DFT results

transition-state theory on rev-vdW-DF2//r²SCAN+rVV10 (no better than guessing on published processes) predicts that the initial uptake of SnCl4 with no inhibitor on Si(100)-(2×1):Cl with one Cl per dimer atom versus amorphous SiO2 with 4.1 OH nm⁻² (precursor at 10 Pa) (remark: this method missed its lab check on sticking probabilities; first steps on ideal surfaces, not a film's selectivity; one patch of a glass that a learned potential made; the limits are for a further step that takes 1 s or no time; the slab has a lower form; this approach missed its lab check on selectivity; uptake on Cl-terminated Si may be too low; uptake on SiO2 may be too low) has a lower bound on log10 of the uptake rate on chlorine-terminated silicon relative to SiO2 at 250 °C of -23.3, a lower bound on log10 of the uptake rate on chlorine-terminated silicon relative to SiO2 at 400 °C of -20.8, a lower bound on log10 of the uptake rate on chlorine-terminated silicon relative to SiO2 at 550 °C of -19.2, an upper bound on log10 of the ratio of the uptake rate on Cl-terminated Si to that on SiO2 at 250 °C of -15.7, an upper bound on log10 of the ratio of the uptake rate on Cl-terminated Si to that on SiO2 at 400 °C of -11.9 and an upper bound on log10 of the ratio of the uptake rate on Cl-terminated Si to that on SiO2 at 550 °C of -9.6.